Simulation summary

[optB88-vdW//rev-vdW-DF2] Ir(hfac)(CO)2 adsorbed on Ir(111) precovered with 15.5 Zn per nm², 1.61 nm² cell, hfac: hexafluoroacetylacetonate (remark: the same calculation in rev-vdW-DF2 missed its lab check on clean surfaces; it binds differently on the clean surface): ΔΔE_ads vs. clean surface (positive = weaker binding) = 1.52 eV
[DD-PBE0 on HSE06 geometries] C (Fd-3m), Fe on C's site, charge -1, spin 1/2, about C3v symmetry, nucleus: Fe with 4 C at 1.75 Å, part of the defect and with the most spin (remark: transition-metal guests' couplings missed their lab check; the orbital term is left out, and may be large): isotropic hyperfine constant a of iron-57 = 0.04 MHz, axial component T of the ⁵⁷Fe hyperfine tensor (A∥ = a_iso + 2T) = 21.7 MHz